Calculated properties

URbO3Cl (P21/m) / r2SCAN / mean net atomic charge of Rb from Bader analysis: 0.90 e / mean net atomic charge of U from Bader analysis: 2.98 e / mean net atomic charge of O from Bader analysis: -1.05 e / mean net atomic charge of Cl from Bader analysis: -0.73 e
MnCe8S17 (C2/m) / r2SCAN / mean net atomic charge of Ce from Bader analysis: 1.97 e / mean net atomic charge of Mn from Bader analysis: 1.35 e / mean net atomic charge of S from Bader analysis: -1.01 e
Fr2PCl5 (I4mm) / r2SCAN+rVV10 / mean net atomic charge of Fr from Bader analysis: 0.89 e / mean net atomic charge of P from Bader analysis: 1.28 e / mean net atomic charge of Cl from Bader analysis: -0.61 e
zinc monoselenide (ZnSe) (R3m) / r2SCAN / mean net atomic charge of Zn from Bader analysis: 0.83 e / mean net atomic charge of Se from Bader analysis: -0.83 e
In3Rh4Hf (I4/mmm) / r2SCAN / mean net atomic charge of Hf from Bader analysis: 1.75 e / mean net atomic charge of Rh from Bader analysis: -0.87 e / mean net atomic charge of In from Bader analysis: 0.58 e
Mn2KCsCl6 (C2/c) / r2SCAN+U+rVV10 / mean net atomic charge of Cs from Bader analysis: 0.88 e / mean net atomic charge of K from Bader analysis: 0.86 e / mean net atomic charge of Mn from Bader analysis: 1.42 e / mean net atomic charge of Cl from Bader analysis: -0.76 e
AgI2Br4 (P1) / r2SCAN+rVV10 / mean net atomic charge of Ag from Bader analysis: 0.56 e / mean net atomic charge of I from Bader analysis: 0.26 e / mean net atomic charge of Br from Bader analysis: -0.27 e
CoMgLa2Te (P4/mmm) / r2SCAN+rVV10 / mean net atomic charge of La from Bader analysis: 1.11 e / mean net atomic charge of Mg from Bader analysis: 1.37 e / mean net atomic charge of Co from Bader analysis: -2.11 e / mean net atomic charge of Te from Bader analysis: -1.48 e
RhLi8O6 (R-3) / r2SCAN / mean net atomic charge of Li from Bader analysis: 0.88 e / mean net atomic charge of Rh from Bader analysis: 1.52 e / mean net atomic charge of O from Bader analysis: -1.42 e
Ag3CuY2 (P4mm) / r2SCAN / mean net atomic charge of Y from Bader analysis: 1.64 e / mean net atomic charge of Cu from Bader analysis: -0.76 e / mean net atomic charge of Ag from Bader analysis: -0.84 e
AuAgY (P4/nmm) / r2SCAN / mean net atomic charge of Y from Bader analysis: 1.75 e / mean net atomic charge of Ag from Bader analysis: -0.66 e / mean net atomic charge of Au from Bader analysis: -1.10 e
BaMg2Ga2 (I4/mmm) / r2SCAN / mean net atomic charge of Ba from Bader analysis: 1.17 e / mean net atomic charge of Mg from Bader analysis: 1.32 e / mean net atomic charge of Ga from Bader analysis: -1.90 e
Cs2BaPu3O12 (P-1) / r2SCAN+U / mean net atomic charge of Cs from Bader analysis: 0.91 e / mean net atomic charge of Ba from Bader analysis: 1.65 e / mean net atomic charge of Pu from Bader analysis: 2.76 e / mean net atomic charge of O from Bader analysis: -0.98 e
Ga4NiCo2Y (R-3m) / r2SCAN / mean net atomic charge of Y from Bader analysis: 1.65 e / mean net atomic charge of Co from Bader analysis: -0.38 e / mean net atomic charge of Ni from Bader analysis: -0.38 e / mean net atomic charge of Ga from Bader analysis: -0.13 e
Rb4Fe2S5 (P-1) / r2SCAN+rVV10 / mean net atomic charge of Rb from Bader analysis: 0.81 e / mean net atomic charge of Fe from Bader analysis: 1.14 e / mean net atomic charge of S from Bader analysis: -1.10 e
Au5Ag5Pt2 (C2/m) / r2SCAN / mean net atomic charge of Pt from Bader analysis: -0.30 e / mean net atomic charge of Ag from Bader analysis: 0.25 e / mean net atomic charge of Au from Bader analysis: -0.13 e
AuCu2Sc (I4/mmm) / r2SCAN / mean net atomic charge of Sc from Bader analysis: 1.62 e / mean net atomic charge of Cu from Bader analysis: -0.24 e / mean net atomic charge of Au from Bader analysis: -1.14 e
C4H5N3S (P-1) / r2SCAN+rVV10 / mean net atomic charge of C from Bader analysis: 0.79 e / mean net atomic charge of H from Bader analysis: 0.16 e / mean net atomic charge of N from Bader analysis: -1.37 e / mean net atomic charge of S from Bader analysis: 0.13 e
Sb3TeI7 (P3m1) / r2SCAN+rVV10 / mean net atomic charge of Sb from Bader analysis: 0.95 e / mean net atomic charge of Te from Bader analysis: -0.32 e / mean net atomic charge of I from Bader analysis: -0.36 e
CaFe2In9 (P6/mmm) / r2SCAN / mean net atomic charge of Ca from Bader analysis: 1.42 e / mean net atomic charge of Fe from Bader analysis: -0.19 e / mean net atomic charge of In from Bader analysis: -0.12 e
Ca2Pd3AuSn4 (P-4m2) / r2SCAN / mean net atomic charge of Ca from Bader analysis: 1.46 e / mean net atomic charge of Pd from Bader analysis: -0.93 e / mean net atomic charge of Au from Bader analysis: -0.96 e / mean net atomic charge of Sn from Bader analysis: 0.21 e
Sr3Ir4Ga2 (C2/m) / r2SCAN / mean net atomic charge of Sr from Bader analysis: 1.35 e / mean net atomic charge of Ir from Bader analysis: -1.13 e / mean net atomic charge of Ga from Bader analysis: 0.23 e
Ni10HfCa (Pmmm) / r2SCAN / mean net atomic charge of Ca from Bader analysis: 1.35 e / mean net atomic charge of Hf from Bader analysis: 1.82 e / mean net atomic charge of Ni from Bader analysis: -0.32 e
Co6W7 (R-3m) / r2SCAN / mean net atomic charge of W from Bader analysis: 0.37 e / mean net atomic charge of Co from Bader analysis: -0.43 e